Computed values

| formula | symmetry | system | theory | atomic volume [Å³/atom] |
|---|---|---|---|---|
| CsTlSe | C2/m | - | r²SCAN | 42.0 |
| K3HF2 | #164 | - | PET-MAD-S 1.6 (machine-learned potential) | 19.8 |
| InAlTe3 | #36 | - | r2SCAN+D3(BJ) | 32.4 |
| cubic Ca2Sn | #225 | +2% [001] uniaxial strain | PET-OMat-S+D3(BJ) (machine-learned potential) | 35.1 |
| Ta4Nb2MoW5 | #107 | - | PET-OMat-S (machine-learned potential) | 17.1 |
| YHfNbO6 | #163 | - | GGA-PBEsol | 13.0 |
| YIr2Sn | #139 | - | r²SCAN | 18.2 |
| Al5N2As3 | #160 | - | HSE03 | 17.4 |
| Y2HfO5 | #15 | - | r²SCAN | 14.1 |
| La2CoNiS6 | #148 | - | optB88-vdW | 19.1 |
| NaCO3 | #167 | - | r²SCAN | 12.5 |
| InBiS2 | #12 | - | MACE-MPA-0 (machine-learned potential) | 27.4 |
| ordered Sc0.5In0.5WN3 | #6 | biaxially strained by -1% in the (100) plane | DFT-LDA | 13.7 |
| Sr2Sc2O5 | #123 | - | MACE-MPA-0+D3(BJ) (machine-learned potential) | 14.5 |
| Ge5Si2C | #35 | - | HSE | 18.8 |
| ZrRuNiSi2 | #119 | - | SevenNet-0 (machine-learned potential) | 14.8 |